DFT results

Within GGA-PBEsol, Ca5Bi3 (space group P63/mcm) (at the lattice parameters of Ba5Bi3) is found to have a mean nearest-neighbor separation of 3.461 angstrom and an average distance from the Ca site to its first coordination shell of 3.796 angstrom.

Within GGA-PBEsol, AuInSn (space group F-43m) (on the lattice of PtInSn) is found to have a mean nearest-neighbor separation of 2.773 angstrom and an average distance from the Au site to its 8 nearest neighbors of 2.773 angstrom.

Within GGA-PBE, Cu6Hg3As4S12 (space group R3) (uniaxially strained by +1.5% along [0001], zero transverse strain) is found to have a mean nearest-neighbor separation of 2.350 angstrom, a shortest center-to-vertex distance in the S coordination polyhedron of 2.301 angstrom and a maximum distance from S to its first-shell neighbors of 2.632 angstrom.

cesium silver indium bromide (Cs2AgInBr6) (space group P4/mmm) (at the lattice parameters of Cs2AgBiBr6) was studied in GGA-PBEsol, where its mean nearest-neighbor separation equals 2.949 angstrom and its average distance from the In site to its 6 nearest neighbors equals 2.750 angstrom.

Hf2Ti5IrSi8 (space group Pm) (+3.6% biaxial strain in (010), no Poisson relaxation) was studied in r²SCAN, where its mean nearest-neighbor separation equals 2.544 angstrom, its shortest center-to-vertex distance in the Si coordination polyhedron equals 2.420 angstrom and its maximum distance from Si to its first-shell neighbors equals 3.144 angstrom.

In4NP3 (space group R3m) (-3% uniaxial strain along [1-100], other dimensions held) was studied in GGA-PBE, where its mean nearest-neighbor separation equals 2.401 angstrom, its shortest center-to-vertex distance in the P coordination polyhedron equals 2.498 angstrom and its maximum distance from P to its first-shell neighbors equals 2.563 angstrom.

InGaO3 (space group R3m) (at the lattice parameters of InAlO3) was studied in GGA-PBE, where its mean nearest-neighbor separation equals 1.920 angstrom and its average distance from the Ga site to its 6 nearest neighbors equals 1.899 angstrom.

Within GGA-PBEsol, Hf2ZrSiO8 (space group Amm2) (at the lattice parameters of Hf2ZrTiO8) is found to have a mean nearest-neighbor separation of 1.939 angstrom and an average distance from the Si site to its 4 nearest neighbors of 1.850 angstrom.

SnPbSi (space group Pm) (on the lattice of SnGeSi) was studied in GGA-PBE, where its mean nearest-neighbor separation equals 2.791 angstrom and its average distance from the Pb site to its 4 nearest neighbors equals 3.174 angstrom.

Within GGA-PBE, a two-dimensional structure of tantalum nickel selenide (Ta2NiSe5) (both in-plane lattice constants changed by +1.5%) is found to have a mean nearest-neighbor separation of 2.485 angstrom, a z_max − z_min of the atomic positions of 4.297 angstrom, a shortest center-to-vertex distance in the Ta coordination polyhedron of 2.574 angstrom and a maximum distance from Ta to its first-shell neighbors of 2.852 angstrom.

A two-dimensional structure of Cd4SSeTe2 was studied in rev-vdW-DF2, where its mean nearest-neighbor separation equals 2.776 angstrom, its z_max − z_min of the atomic positions equals 9.456 angstrom, its length of lattice vector a equals 4.034 angstrom, its lattice constant b equals 4.040 angstrom and its average distance from the Cd site to its first coordination shell equals 2.832 angstrom.

ZrO2 (space group P42/nmc) (+1.6% uniaxial strain along [100], other dimensions held) was studied in GGA-PBEsol, where its mean nearest-neighbor separation equals 2.081 angstrom, its shortest center-to-vertex distance in the Zr coordination polyhedron equals 2.076 angstrom and its maximum distance from Zr to its first-shell neighbors equals 2.091 angstrom.

Within r²SCAN, hexagonal Laves phase YOs2 (-4.5% biaxial strain in (0001), no Poisson relaxation) is found to have a mean nearest-neighbor separation of 2.665 angstrom, a shortest center-to-vertex distance in the Os coordination polyhedron of 2.462 angstrom and a maximum distance from Os to its first-shell neighbors of 2.680 angstrom.

Within PBE+D3(BJ), W4SSe7 (space group P3m1) (+2.4% biaxial strain in (0001), no Poisson relaxation) is found to have a mean nearest-neighbor separation of 2.532 angstrom, a shortest center-to-vertex distance in the Se coordination polyhedron of 2.548 angstrom and a maximum distance from Se to its first-shell neighbors of 2.557 angstrom.

Within r²SCAN+D3(BJ), hydrogen (H) (space group Cmmm) (applied [010]–[100] shear of +1.5%) is found to have a mean nearest-neighbor separation of 0.741 angstrom, a shortest center-to-vertex distance in the H coordination polyhedron of 0.741 angstrom and a maximum distance from H to its first-shell neighbors of 0.741 angstrom.

ScAlN2 (space group Cm) (at the lattice parameters of GaAlN2) was studied in GGA-PBE, where its mean nearest-neighbor separation equals 1.893 angstrom and its average distance from the Sc site to its 4 nearest neighbors equals 2.011 angstrom.

Within GGA-PBE, ReTeMoO9 (space group Amm2) (at the lattice parameters of CrTeMoO9) is found to have a mean nearest-neighbor separation of 1.831 angstrom and an average distance from the Re site to its 4 nearest neighbors of 1.811 angstrom.

Within GGA-PBEsol, Cd3SnSe4 (space group Cmmm) (at the lattice parameters of Cd3ZnSe4) is found to have a mean nearest-neighbor separation of 2.757 angstrom and an average distance from the Sn site to its 2 nearest neighbors of 2.831 angstrom.

Al2AsPO8 (space group P222) (-2.4% biaxial strain in (100), no Poisson relaxation) was studied in PBE+D3(BJ), where its mean nearest-neighbor separation equals 1.679 angstrom, its shortest center-to-vertex distance in the P coordination polyhedron equals 1.571 angstrom and its maximum distance from P to its first-shell neighbors equals 1.571 angstrom.

Within GGA-PBE, Ta (space group Im-3m) (+3.38% shear strain between [110] and [001]) is found to have a mean nearest-neighbor separation of 2.829 angstrom, a shortest center-to-vertex distance in the Ta coordination polyhedron of 2.829 angstrom and a maximum distance from Ta to its first-shell neighbors of 2.920 angstrom.

silver chromium diselenide (AgCrSe2) (space group R3m) (+1% biaxial strain in (0001), no Poisson relaxation) was studied in GGA-PBE, where its mean nearest-neighbor separation equals 2.563 angstrom, its shortest center-to-vertex distance in the Cr coordination polyhedron equals 2.544 angstrom and its maximum distance from Cr to its first-shell neighbors equals 2.599 angstrom.

A two-dimensional structure of Sn3GeTe4 was studied in GGA-PBE, where its mean nearest-neighbor separation equals 2.967 angstrom, its z_max − z_min of the atomic positions equals 2.567 angstrom, its length of lattice vector a equals 7.817 angstrom and its average distance from the Te site to its 4 nearest neighbors equals 3.025 angstrom.

orthorhombic magnesium germanium nitride (space group Pna21) (-2.25% biaxial strain in (001), no Poisson relaxation) was studied in GGA-PBE, where its mean nearest-neighbor separation equals 1.902 angstrom, its shortest center-to-vertex distance in the Ge coordination polyhedron equals 1.851 angstrom and its maximum distance from Ge to its first-shell neighbors equals 1.870 angstrom.

Within GGA-PBEsol, Co2Cu3 (space group R-3m) (+3% biaxial strain in (0001), no Poisson relaxation) is found to have a mean nearest-neighbor separation of 2.532 angstrom, a shortest center-to-vertex distance in the Cu coordination polyhedron of 2.530 angstrom and a maximum distance from Cu to its first-shell neighbors of 2.561 angstrom.

Within GGA-PBEsol, NiAuSn6Bi2 (space group C2) (-2.25% biaxial strain in the (010) plane, other dimensions held) is found to have a mean nearest-neighbor separation of 2.707 angstrom, a shortest center-to-vertex distance in the Ni coordination polyhedron of 2.633 angstrom and a maximum distance from Ni to its first-shell neighbors of 2.746 angstrom.

Within GGA-PBE, Au3Bi2PS6 (space group P-3m1) (at the lattice parameters of Ag3Bi2PS6) is found to have a mean nearest-neighbor separation of 2.725 angstrom and an average distance from the Au site to its 6 nearest neighbors of 2.729 angstrom.

A two-dimensional structure of Sn2GeSe6 (both in-plane lattice constants changed by +1.5%) was studied in GGA-PBEsol, where its mean nearest-neighbor separation equals 2.616 angstrom, its z_max − z_min of the atomic positions equals 3.081 angstrom, its shortest center-to-vertex distance in the Sn coordination polyhedron equals 2.720 angstrom and its maximum distance from Sn to its first-shell neighbors equals 2.720 angstrom.

Ba3HfZr2O9 (space group Cmm2) (on the lattice of Ba3HfTi2O9) was studied in GGA-PBEsol, where its mean nearest-neighbor separation equals 2.179 angstrom and its average distance from the Zr site to its 5 nearest neighbors equals 2.021 angstrom.

HZO (HfZrO4) (space group Pmmn) (applied [100]–[001] shear of +6.75%) was studied in GGA-PBEsol, where its mean nearest-neighbor separation equals 2.057 angstrom, its shortest center-to-vertex distance in the Hf coordination polyhedron equals 2.045 angstrom and its maximum distance from Hf to its first-shell neighbors equals 2.067 angstrom.

Sr2TiNbO6 (space group P4/mmm) (uniaxially strained by +1.6% along [001], zero transverse strain) was studied in GGA-PBEsol, where its mean nearest-neighbor separation equals 2.133 angstrom, its shortest center-to-vertex distance in the O coordination polyhedron equals 1.980 angstrom and its maximum distance from O to its first-shell neighbors equals 2.023 angstrom.

Mg3H4O5 (space group P-3m1) (uniaxially strained by +2% along [1-100], zero transverse strain) was studied in r²SCAN+D3(BJ), where its mean nearest-neighbor separation equals 1.335 angstrom, its shortest center-to-vertex distance in the Mg coordination polyhedron equals 2.062 angstrom and its maximum distance from Mg to its first-shell neighbors equals 2.178 angstrom.

Within GGA-PBE, a two-dimensional structure of HfTaTe4 (both in-plane lattice constants changed by +3%) is found to have a mean nearest-neighbor separation of 2.853 angstrom, a z_max − z_min of the atomic positions of 3.534 angstrom, a shortest center-to-vertex distance in the Hf coordination polyhedron of 2.897 angstrom and a maximum distance from Hf to its first-shell neighbors of 2.901 angstrom.